Simulation summary

1. Ge2Mo2NbSi4 in Fmm2: DFT (PBEsol) bulk elastic modulus 193 GPa